Simulation summary

With r²SCAN+D3(BJ), we obtain for C10H10Fe (P21/c) (at 3 GPa) an electron effective mass of 2.84 m_e.
With PET-MAD-S 1.6 (machine-learned potential), we obtain for ordered In₀.₂Ga₀.₈P₀.₄Sb₀.₆ (#44) a bulk modulus of 54 GPa.
With DFT (r2SCAN), we obtain for CaRhAs (#198) a formation energy of -0.96 eV/atom.
Calculations on BaMnSb₂O₈ (#12) (++− spin pattern) with GAM yield a largest spin moment on one atom of 2.972 μB and an energy relative to the parallel start of -4.933 meV per Mn atom.
With PET-OMat-S (machine-learned potential), we obtain for CoNiSi2 (Pmc21) a volume of 11.9 Å³/atom.
With rMS-RPBEl, we obtain for IrPt₃ (#221) a volume of 14.7 Å³/atom.
With DFT-PBEsol, we obtain for ScRh₄In₃ (#47) (+1.5% uniaxial strain parallel to [010]) a density of states within about 0.2 eV of the Fermi level of 0.296 states/eV per atom, an energy relative to the unstrained cell of 1.588 meV/atom and a uniaxial stress, positive in tension of 2.278 GPa.
With SCAN, we obtain for In₂AlPAs₂ (#156) an electron effective mass of 0.06 m_e.
With DFT-PBEsol, we obtain for CaIn₂O₄ (calcium indate) (#227) a formation energy of -2.09 eV/atom.
Calculations on Co₃CuAg₄ (#156) with r²SCAN+rVV10 yield a density of states within about 0.2 eV of the Fermi level of 0.546 states/eV per atom, a spin polarisation near the Fermi level of -51.35 % and a largest spin moment on one atom of 2.099 μB.
Calculations on Ge3AsO4F3 (R3) (at 4 GPa) with DFT (r2SCAN) yield a lattice constant a of 11.01 Å, a lattice constant c of 4.486 Å, a density of 4.380 g/cm³, a mean distance to the nearest neighbour of 1.797 Å, a shortest distance from As to its first shell of neighbours of 1.688 Å and a longest distance from As to its first shell of neighbours of 1.691 Å.
With PBEsol+SOC, we obtain for EuCuTeF (#129) a magnetic moment of 1.74 μB/atom.